Calculated properties

At the RPBE ΔSCF on r2SCAN+rVV10 geometries level, a surface W atom (bonded to 10 W, and to Cl of the adsorbate; level with the adsorbate-free surface's top heavy atom; one of 4 alike) beside intact adsorbed Si2Cl6 on clean W(110) (coverage 0.88 × 10¹⁴ cm⁻²) (remark: its lab check passed, but had no case like this; at best metastable, as a reacted form is lower) shows an EB(W 4f7/2) (EF = 0, calibrated to one experimental line) of 31.22 eV and a XPS chemical shift of W 4f7/2 from the substrate component of -0.17 eV.